DFT results

Task: estimate the DFT (r2SCAN) result for the neutral point defect V_Sc (site 3 of 3) in BiSc₅Se₄ in Immm, orthorhombic (30-atom supercell).
Answer: average nearest-neighbor outward relaxation at the defect site 0.027 angstrom and largest host-atom relaxation distance 0.066 angstrom

Task: estimate the r²SCAN+SOC result for the (100) surface of Ag3Cu in P4/nmm (5.7 Å film).
Answer: DOS within ~0.2 eV of EF 0.291 states/eV per atom

Q: What does DFT-PBEsol give for Cu₂SrBa₃Si₄O₁₄ in Cm, monoclinic (remark: doubtful)?
A: The CBM effective mass is 1.45 mₑ.

Q: What does DFT (r2SCAN) give for the (001) surface of NiAl3 in Pnma (4.8 Å film)?
A: The surface energy γ is 1.24 J/m².

Q: What does r²SCAN+rVV10 give for Ta₂Se₃S₃ in Pm, monoclinic (remark: doubtful: it includes the strain energy of another functional's geometry)?
A: The mixing enthalpy with respect to P21/m TaSe₃ and P21/m TaS₃ is 10.87 meV per atom.

Q: What does hybrid DFT (HSE06) give for the (1 0 0) GaPt₂Zr₂ surface in C2/c, monoclinic (8.8 Å thick)?
A: The work function is 3.93 eV.

Task: estimate the PET-MAD-S 1.6 (machine-learned potential) result for the point defect Au_Rh (next to 12 Nb and 2 Rh) in Rh₃Nb₁₃ in Amm2, orthorhombic (sublattice concentration 1/6).
Answer: substitutional energy 0.66 eV

Q: What does r²SCAN+D3(BJ) give for SrBaO₄ in Cmmm, orthorhombic?
A: The cell volume per atom is 15.2 A^3/atom.

Task: estimate the DFT (r2SCAN) result for the (11-20) Hg₂CdMgTe₄ surface in R3m, rhombohedral (11.5 Å thick).
Answer: VBM depth below vacuum 5.36 eV

Task: estimate the r²SCAN+D3(BJ) result for a 2D sheet of zirconium(IV) selenide in P6₃mc, hexagonal (3-layer stack).
Answer: cleavage energy 0.34 J/m²

Q: What does N12 give for the (10-10) Sn₆CuAu₂Ni₃ surface in P-31m, trigonal (6.1 Å thick)?
A: The DOS within ~0.2 eV of EF is 0.494 states/eV per atom.

Task: estimate the PET-OMat-S (machine-learned potential) result for RuCoTa in Imma, orthorhombic.
Answer: GH 88.12 GPa, Hill-averaged Young's modulus 236.2 GPa, highest zone-center phonon frequency of the computed cell 335.2 1/cm, Hill-averaged Poisson ratio 0.340, longitudinal wave velocity of the polycrystalline aggregate 5.221 km s⁻¹ and shear sound speed (polycrystalline) 2.568 km s⁻¹

Task: estimate the DFT (r2SCAN) result for the (0001) Nb₃C₂ surface in R-3c, rhombohedral (7.5 Å thick).
Answer: work function 4.68 eV

Q: What does DFT-PBEsol give for the neutral point defect V_Ru (next to 4 Rh and 8 Ru) in PtRhRu₂ in P4mm, tetragonal (relative to the pure elements, supercell of 32 atoms)?
A: The formation energy is 2.87 eV.

Task: estimate the DFT-PBEsol result for ZnCoZr in P-62m, hexagonal.
Answer: cell volume per atom 14.9 A^3/atom

Q: What does PBEsol+DMFT give for the neutral point defect V_Zr in MoZrO₄ in Cmmm, orthorhombic (24-atom supercell)?
A: The largest long-lived d-shell local moment in the paramagnetic state is 0.949 Bohr magnetons and the largest instantaneous d-electron local moment is 1.678 Bohr magnetons.

Q: What does DFT (r2SCAN) give for a (11-20)-oriented film of Ga₄N₃P (≈8-Å-thick layer with the outermost P substituted by Sb, indices in the ordered crystal's lattice basis)?
A: The VBM depth below vacuum is 4.86 eV.

Q: What does r²SCAN+D3(BJ) give for a 2D sheet of ReMoS₃Te in Pm, monoclinic (5-layer stack)?
A: The cleavage energy is 0.54 J/m².

Task: estimate the SOGGA result for RhLiS₂ in P-3m1, trigonal.
Answer: B0 78 GPa

Q: What does DFT-PBEsol give for the neutral point defect V_In (site 4 of 6) in In₃N₂As in Cm, monoclinic (36-atom supercell)?
A: The DOS within ~0.4 eV of EF is 0.241 states/eV per atom.

Q: What does DFT (r2SCAN) give for Pt₂NiFe₂V in I4mm, tetragonal?
A: The DOS within ~0.4 eV of EF is 0.683 states/eV per atom, the spin polarisation near the Fermi level is -17.66 % and the maximum spin magnetic moment on a single atom is 3.069 Bohr magnetons.

Q: What does DFT-PBEsol give for the (1 0 0) Cu₈P surface in I4/mmm, tetragonal (7.6 Å thick)?
A: The work function is 4.50 eV.

Task: estimate the optB88-vdW result for the neutral point defect Alᵢ in Al₂CaS₂Se₂ in Cccm, orthorhombic (56-atom supercell).
Answer: total magnetization of the cell 1 Bohr magnetons and maximum spin magnetic moment on a single atom 0.410 Bohr magnetons

Task: estimate the DD-RSH-CAM result for Pt substituting for Ni in 2H-BaNiO3 in P63/mmc (1 in 6).
Answer: theoretical widest band gap in the vicinity of the Fermi level 3.868 eV and theoretical energy separation between the highest filled and lowest empty states 3.868 eV

Q: What does SOGGA give for La₄As₃Se in P2/c, monoclinic?
A: The DOS within ~0.4 eV of EF is 0.286 states/eV per atom.

Task: estimate the DFT-PBEsol result for the neutral point defect V_Sc in AlNiScO₄ in Imma, orthorhombic (relative to the pure elements, supercell of 28 atoms) (remark: not the ground state; doubtful).
Answer: formation energy 10.12 eV

Task: estimate the PET-MAD-S 1.6 (machine-learned potential) result for AgPd₈Te₂ in C2/m, monoclinic.
Answer: wavenumber of the lowest-lying optical phonon at the Brillouin zone centre (negative if imaginary) 61.69 1/cm

Q: What does HSE06+D3(BJ) give for the neutral point defect V_S (site 3 of 3) in MoTa₄S₃Se₇ in R3m, rhombohedral (45-atom supercell)?
A: The DOS within ~0.4 eV of EF is 0.398 states/eV per atom.

Task: estimate the DFT (r2SCAN) result for Co2CuAl3 in P4/mmm.
Answer: cell volume per atom 11.8 A^3/atom

Q: What does hybrid DFT (HSE06) give for the neutral point defect V_Au (site 4 of 4) in Au₅Ba₂As₃ in P-4m2, tetragonal (relative to the pure elements, supercell of 30 atoms) (remark: doubtful: it includes the strain energy of another functional's geometry)?
A: The formation energy is 0.43 eV.

Task: estimate the DFT-PBEsol result for the point defect Nb_Ti in Sn₄CuTi in P4/mcc, tetragonal (sublattice concentration 1/4).
Answer: substitutional energy 0.31 eV

Task: estimate the hybrid DFT (HSE06) result for Bi₂Sn₃In₃Cu₄ in Cm, monoclinic.
Answer: theoretical band gap 0.00 eV